We ran GW (G0W0@HSE06) on BiK2LaSe4 (P2/m, monoclinic) and found that its calculated bandgap energy is 2.85 eV. We ran PBEsol on GaInN4Sc2 (Cmmm, orthorhombic) (+3.6% (100) biaxial strain) and found that its calculated bandgap energy is 0.00 eV. When Pt2S7Sn2Te (Cm, monoclinic) (sheared by +5.4% between the [001] and [010] axes) is calculated with r2SCAN+SOC, the calculated bandgap energy is 0.66 eV. We ran r2SCAN+D3(BJ) on I4Na3Tl (Cmmm, orthorhombic) and found that its calculated bandgap energy is 3.54 eV. When Zr2Ti2PbSb (I4mm) is calculated with HSE06, the calculated bandgap energy is 0.00 eV. We ran SCAN0 on BiLu2O6Sb (R3, rhombohedral) (-0.5% (0001) biaxial strain) and found that its calculated bandgap energy is 4.89 eV. When Ni2Si2Ti (I4/mmm, tetragonal) (at 10 GPa) is calculated with SCAN, the calculated bandgap energy is 0.00 eV. When Al3RuTiW (Amm2, orthorhombic) is calculated with HSE06, the calculated bandgap energy is 0.00 eV.